formula  space group  case  functional  remark  result
SiC  F-43m  glide on (111) with slip vector 1/6[11-2], glide set, biaxially stretched by 2% parallel to the slip plane  LDA on r2SCAN geometries  not checked against measurements  unstable stacking fault energy (relaxed only along the normal) 2714 mJ/m²; fault energy after the whole slip (relaxed only along the normal) 21.3 mJ/m²
Zr  P6_3/mmc  glide on (10-10) with slip vector 1/3[-12-10], ε_∥ = +2% (biaxial, in-plane, tension positive)  r²SCAN  not checked against measurements  unstable stacking fault energy (also relaxed sideways) 305 mJ/m²; fraction of the slip at the energy's maximum (also relaxed sideways) 0.61
Ge  Fd-3m  glide on (111) with slip vector 1/2[1-10], shuffle set, normal strain of −3% (negative = compressive), energies as enthalpies at that constant normal stress  HSE06 on r2SCAN geometries  not checked against measurements  unstable stacking fault energy (also relaxed sideways) 1549 mJ/m²
BN  F-43m  glide on (111) with slip vector 1/6[11-2], glide set, biaxially stretched by 2% parallel to the slip plane  PBEsol on r2SCAN geometries  not checked against measurements  unstable stacking fault energy (relaxed only along the normal) 3092 mJ/m²; fault energy after the whole slip (relaxed only along the normal) 231 mJ/m²
AlAs  F-43m  glide on (111) with slip vector 1/2[1-10], shuffle-set slip, 2×10²⁰ conduction electrons per cubic centimeter  HSE06 on r2SCAN geometries  not checked against measurements  unstable stacking fault energy (also relaxed sideways) 1082 mJ/m²
NiSi2  Fm-3m  slip by [100] on (001), between atomic planes 1.39 Å apart, under 3% tensile strain along the plane's normal, counting the work against that constant stress  LDA on r2SCAN geometries  not checked against measurements  unstable stacking fault energy (relaxed only along the normal) 1521 mJ/m²
Si  Fd-3m  glide on (111) with slip vector 1/6[11-2], slip between the narrowly spaced planes (glide set), 10×10²⁰ conduction electrons per cubic centimetre  PBEsol on r2SCAN geometries  not checked against measurements  unstable stacking fault energy (relaxed only along the normal) 1780 mJ/m²; fault energy after the whole slip (relaxed only along the normal) 46.2 mJ/m²
GaSb  F-43m  glide on (111) with slip vector 1/2[1-10], shuffle-set slip, 2×10²⁰ conduction electrons per cubic centimeter  HSE06 on r2SCAN geometries  not checked against measurements; the cell has little or no gap  unstable stacking fault energy (relaxed only along the normal) 1030 mJ/m²
ZnS  F-43m  glide on (111) with slip vector 1/2[1-10], shuffle set, ε_xx = ε_yy = −2% with x and y in the slip plane  PBEsol on r2SCAN geometries  not checked against measurements  unstable stacking fault energy (relaxed only along the normal) 894 mJ/m²
TiAl  P4/mmm  glide on (111) with slip vector 1/2[1-10]  RPBE on r2SCAN geometries  not checked against measurements  unstable stacking fault energy (also relaxed sideways) 493 mJ/m²
AlP  F-43m  glide on (111) with slip vector 1/2[1-10], glide-set slip  r²SCAN  not checked against measurements  unstable stacking fault energy (also relaxed sideways) 1472 mJ/m²; fraction of the slip at the energy's maximum (also relaxed sideways) 0.25
CoSi2  Fm-3m  glide on (111) with slip vector 1/2[1-10], cut at d = 1.54 Å, normal strain ε_⊥ = −3% (tension positive), with the work term of the constant normal stress included  PBEsol on r2SCAN geometries  not checked against measurements  unstable stacking fault energy (relaxed only along the normal) 1788 mJ/m²
Re  P6_3/mmc  glide on (0001) with slip vector 1/3[1-100], 2% in-plane biaxial compression  r²SCAN  not checked against measurements  unstable stacking fault energy (relaxed only along the normal) 738 mJ/m²; fraction of the slip at the energy's maximum (relaxed only along the normal) 0.56; greatest restoring stress (relaxed only along the normal) 12.99 GPa; fault energy after the whole slip (relaxed only along the normal) 205 mJ/m²
Sc  P6_3/mmc  glide on (10-11) with slip vector 1/3[-12-10]  LDA on r2SCAN geometries  not checked against measurements  unstable stacking fault energy (also relaxed sideways) 530 mJ/m²
MoC  P-6m2  slip along [0001] on the (01-10) plane  PBEsol on r2SCAN geometries  not checked against measurements  unstable stacking fault energy (relaxed only along the normal) 2494 mJ/m²
Os  P6_3/mmc  glide on (11-22) with slip vector 1/3[-1-123]  PBEsol on r2SCAN geometries  not checked against measurements  unstable stacking fault energy (also relaxed sideways) 3038 mJ/m²
NiAl  Pm-3m  slip along [001] on the (110) plane  LDA on r2SCAN geometries  not checked against measurements  unstable stacking fault energy (also relaxed sideways) 776 mJ/m²
Ni3Ga  Pm-3m  glide on (111) with slip vector 1/6[11-2], d = 2.04 Å between the atomic planes on either side of the cut  RPBE on r2SCAN geometries  not checked against measurements  unstable stacking fault energy (relaxed only along the normal) 201 mJ/m²; fault energy after the whole slip (relaxed only along the normal) 170 mJ/m²
GeO2  P42/mnm  slip by [10-1] on (101), between atomic planes 0.74 Å apart  PBEsol on r2SCAN geometries  not checked against measurements  unstable stacking fault energy (relaxed only along the normal) 3855 mJ/m²
TiSi2  Cmcm  slip along [100] on the (001) plane, glide plane in the 1.78 Å interlayer gap, a the shortest and b the longest lattice vector  r²SCAN  not checked against measurements  unstable stacking fault energy (also relaxed sideways) 1471 mJ/m²; fraction of the slip at the energy's maximum (also relaxed sideways) 0.71
Ru  Fm-3m  glide on (111) with slip vector 1/6[11-2], slip on the plane next to an existing intrinsic fault, twin nucleation  r²SCAN  not checked against measurements  unstable stacking fault energy (also relaxed sideways, relative to the perfect crystal) 187 mJ/m²; fraction of the slip at the energy's maximum (also relaxed sideways) 0.53
CoAl  Pm-3m  slip along [001] on the (110) plane, 2% in-plane biaxial compression  RPBE on r2SCAN geometries  not checked against measurements  unstable stacking fault energy (relaxed only along the normal) 1796 mJ/m²
GaP  F-43m  slip by 1/2[1-10] on (111), in the shuffle set, with 10×10²⁰ free electrons per cm³  PBEsol on r2SCAN geometries  not checked against measurements  unstable stacking fault energy (also relaxed sideways) 933 mJ/m²
Al  Fm-3m  glide on (111) with slip vector 1/6[11-2]  RPBE on r2SCAN geometries  not checked against measurements  unstable stacking fault energy (relaxed only along the normal) 155 mJ/m²; fault energy after the whole slip (relaxed only along the normal) 118 mJ/m²
IrAl  Pm-3m  glide on (110) with slip vector 1/2[1-11], 2% in-plane biaxial compression  r²SCAN  not checked against measurements; the energy rises all the way to the end  unstable stacking fault energy (relaxed only along the normal) 1270 mJ/m²; fraction of the slip at the energy's maximum (relaxed only along the normal) 1
TiSi  Pnma  slip by [010] on (101), between atomic planes 1.02 Å apart, axes b < c < a  LDA on r2SCAN geometries  not checked against measurements  unstable stacking fault energy (also relaxed sideways) 2079 mJ/m²
W  Im-3m  slip along [001] on the (100) plane  r²SCAN  not checked against measurements  unstable stacking fault energy (relaxed only along the normal) 4007 mJ/m²; fraction of the slip at the energy's maximum (relaxed only along the normal) 0.5; greatest restoring stress (relaxed only along the normal) 40.41 GPa
C  Fd-3m  slip by 1/2[1-10] on (111), in the shuffle set, under 2% compressive biaxial strain in the plane  LDA on r2SCAN geometries  not checked against measurements  unstable stacking fault energy (relaxed only along the normal) 10191 mJ/m²
InP  F-43m  glide on (111) with slip vector 1/2[1-10], shuffle set, ε_xx = ε_yy = −2% with x and y in the slip plane  PBEsol on r2SCAN geometries  not checked against measurements  unstable stacking fault energy (also relaxed sideways) 727 mJ/m²
BAs  F-43m  glide on (111) with slip vector 1/2[1-10], on the shuffle plane  r²SCAN  not checked against measurements  unstable stacking fault energy (also relaxed sideways) 2962 mJ/m²; fraction of the slip at the energy's maximum (also relaxed sideways) 0.5
RuGa  Pm-3m  slip along [001] on the (100) plane  RPBE on r2SCAN geometries  not checked against measurements  unstable stacking fault energy (relaxed only along the normal) 1087 mJ/m²
AlSb  F-43m  glide on (110) with slip vector 1/2[1-10]  PBEsol on r2SCAN geometries  not checked against measurements  unstable stacking fault energy (also relaxed sideways) 871 mJ/m²